{"compound": "gallium oxide (Ga2O3)", "space_group": "R-3, No. 148", "system": "-2.4% uniaxial strain along [0001]", "method": "DFT (PBEsol)", "remark": "doubtful: the k-points may have missed a band edge, or a crossing of bands", "calculated Eg [eV]": 2.75, "lab value": "unstrained Ga2O3 (C2/m): band gap = 4.8 eV (approximate)"}
{"compound": "NbW2Mo3C6", "space_group": "P3m1", "method": "DFT (PBEsol)", "N(E) within ~0.4 eV of EF [states/eV per atom]": 0.283}
{"compound": "ordered Ga0.8Al0.2P0.4As0.6", "space_group": "R3m, No. 160", "system": "+1% biaxial strain in the (0001) plane", "method": "DFT-LDA", "lattice parameter a [Å]": 3.953, "c-axis lattice parameter [Å]": 47.66, "density ρ [g/cc]": 4.575, "mean nearest-neighbour (NN) spacing [Å]": 2.393, "shortest center-to-vertex distance in the Ga coordination polyhedron [Å]": 2.348, "first-shell Ga bond distance (max.) [Å]": 2.430}
{"compound": "PtPd3Si4", "space_group": "R3", "method": "MACE-MPA-0 (machine-learned potential)", "stiffness matrix element C44 [GPa]": 16.49, "Hill-averaged Poisson ratio": 0.443, "longitudinal wave velocity of the polycrystalline aggregate [km/s]": 3.939, "aggregate shear-wave velocity VS [km/s]": 1.256, "Debye temperature (elastic) [K]": 175.2}
{"compound": "Ge7Si5", "space_group": "P3m1", "method": "DFT (PBE)", "cell volume per atom [Å³ per atom]": 22.2}
{"compound": "HfMoPt8", "space_group": "P-1, No. 2", "system": "-2.4% uniaxial strain along [001]", "method": "DFT (PBEsol)", "cell volume per atom [Å³ per atom]": 15.2}
{"compound": "2H-AgCoO2", "space_group": "P63/mmc", "method": "DFT (PBE)", "lowest zone-centre optic mode frequency (negative when imaginary) [cm⁻¹]": 43.69}
{"compound": "YInAl2N4", "space_group": "P2/m", "method": "DFT (PBEsol)", "calculated minimum vertical band gap [eV]": 1.515}
{"compound": "MgAg3", "space_group": "Cmmm, No. 65", "method": "PET-OMAD-S (machine-learned potential)", "ΔHf [eV/atom]": -0.12}
{"compound": "rock-salt tin selenide", "method": "DFT-LDA", "remark": "doubtful: it includes the strain energy of another functional's geometry", "structural energy difference relative to the Pnma form [meV atom⁻¹]": -9.06}
{"compound": "CoMnP", "space_group": "P-62m, No. 189", "system": "-0.75% uniaxial strain along [1-100]", "method": "DFT (PBEsol)", "N(E) within ~0.2 eV of EF [states/eV per atom]": 0.615, "spin polarization near the Fermi level [%]": -19.62, "highest spin moment of any atom [Bohr magnetons]": 2.609, "energy relative to the unstrained structure [meV atom⁻¹]": 0.596, "uniaxial stress (tension positive) [GPa]": -2.163}
{"compound": "TiWO4", "space_group": "Cmmm, No. 65", "system": "+2.4% biaxial strain in the (001) plane", "method": "DFT (PBE)", "first-shell W bond distance (max.) [Å]": 2.034, "out-of-plane strain normal to (001) [%]": -1.809}